According to r²SCAN on HSE06 geometries, interstitial Mn in diamond cubic Si (space group Fd-3m) (charge +1, spin 2, about C3v symmetry, nucleus: Si with 4 Si at 2.35 to 2.36 Å, 4.75 Å from the atom with the most spin) has a net spin on the atom (in its Voronoi cell) of 0.004 electrons. According to DD-PBE0 on HSE06 geometries, the point defect Co_i in 4H-SiC (space group P63mc, No. 186) (4H polytype, charge 0, spin 1/2, about Cs symmetry, nucleus: Co with 4 C at 1.94 to 2.03 Å and 6 Si at 2.20 to 2.32 Å, part of the defect and with the most spin) (remark: this charge is never the stable one) has a net spin on the atom (in its Voronoi cell) of 0.777 electrons.